Computed values

With HSE06, we obtain for Li2RaZnAs2 in P3m1, No. 156 a theoretical direct band gap of 0.74 eV.
Calculations on Ca2YNbO6 in P2_1/c, No. 14 with PBE yield a ΔEf of -3.11 eV atom⁻¹.
With PBE, we obtain for K3CrS4 in Fmm2, No. 42 a theoretical E_gap of 0.00 eV.
With r2SCAN+rVV10, we obtain for BaTeCl6 in P63/m a theoretical E_gap of 3.00 eV.
Calculations on Eu2NbMoN4 in Pmma, No. 51 with PBE yield a theoretical density of 9.14 g/cc, an energy above the convex hull of competing phases of 40 meV/atom, an E_coh of 5.76 eV atom⁻¹ and an electronic density of states at the Fermi level N(EF) of 0.73 per eV per atom.
With r2SCAN+rVV10, we obtain for Lu2OSe2 in P2_1/m, No. 11 a cell volume per atom of 21.2 A^3/atom.
With r2SCAN, we obtain for MoP3 in P2_1/m, No. 11 (NSP calculation) a cell volume per atom of 16.5 A^3/atom.
Calculations on Ba5Tl2Bi in I4/mcm, No. 140 with r2SCAN+rVV10 yield a largest atomic magnetic moment of 0.13 μ_B, a spontaneous magnetization of 0.03 T, an absolute value of the spin polarization at EF of 75 % and an energy change from FM to the most stable non-FM ordering of 49.8 meV per magnetic atom.
Calculations on Pr2NiSiO6 in R-3, No. 148 with r2SCAN yield a modulus of elasticity in shear of 92 GPa and a tensile modulus of 238 GPa.
With PBE, we obtain for Ba2CdSb2 in Cmc2_1, No. 36 a cell volume per atom of 38.8 A^3/atom.
Calculations on AgTi2S4 in C2/m, No. 12 with r2SCAN yield a cell volume per atom of 19.1 A^3/atom.
With r2SCAN, we obtain for RbPb2Br5 in I4/mcm a net magnetization of 0.00 μB/atom.